When Mn occupying a Ni site at the coincidence-site-lattice Σ9 (221)[1-10] symmetric tilt boundary in CsCl-type NiAl (substituting for Ni 1.3 Å from the boundary plane, one solute atom per 0.74 nm²) is calculated with r²SCAN (remark: not checked against measurements), the segregation energy from a substitutional site in bulk NiAl (negative if bound) is -0.28 eV.